Ta4InPbC2 [No. 38] was studied in r2SCAN meta-GGA, where its density of states within about 0.4 eV of the Fermi level equals 0.427 states/eV per atom.
Within HSE06+D3(BJ), antimony substituting for sulfur (SbS) (site 1 of 4) in Ga5Al3Se4S4 [No. 156] (1/12 substitution) is found to have a calculated widest gap near the Fermi level of 0.640 eV, a calculated gap between filled and empty levels of 0.172 eV and a largest spin moment on one atom of 0.210 μB.
Within r2SCAN meta-GGA, Mg3AuN [No. 221] is found to have a lattice constant a of 4.227 Å.
Within GGA-PBEsol, the (100) facet of Cs2SnHg2Te4 [No. 12] (slab thickness = 8.1 Å) is found to have an electron affinity of 3.33 eV.
The (110) surface of TiVO4 [C2221] (9.2 Å film) was studied in WC, where its magnetic moment equals 0.16 μB per atom.
Within EAM (force field), Zr4NiCu [No. 124] is found to have a volume of 17.9 Å³ per atom.
A (11-20) surface slab of ordered YAs0.5Sb0.5 (ca. 8 Å thick, in the ordered crystal's own setting, outermost Y sites occupied by La) was studied in r2SCAN meta-GGA, where its work function equals 3.03 eV.
Within GGA-PBEsol, the (11-20) facet of KMg2Cd2As3 [No. 166] (slab thickness = 11.0 Å) is found to have an ionization energy of 4.37 eV.
Chlorine substituting for selenium (ClSe) (site 2 of 2) in Y8GaP3Se4 [No. 166] (1/8 substitution) was studied in r2SCAN meta-GGA, where its lattice constant a equals 8.105 Å, its lattice constant c equals 20.13 Å, its mean distance from the doped site to its 6 nearest neighbours equals 3.014 Å and its change in volume per atom equals -0.192 %.
MgCu2SiSSe3 [No. 8] was studied in PBEsol+D3 (remark: doubtful: it includes the strain energy of another functional's geometry), where its formation energy equals -0.54 eV per atom.
The (001) facet of AgInSn3 [No. 12] (slab thickness = 5.8 Å) was studied in HSE06 hybrid DFT, where its calculated band gap equals 0.00 eV.
Within SOGGA11-X, Mo substituting for P in CuPN2 [I-42d] (25% Mo) is found to have a calculated widest gap near the Fermi level of 2.957 eV, a calculated gap between filled and empty levels of 2.957 eV and a net spin moment of the cell of 1 μB.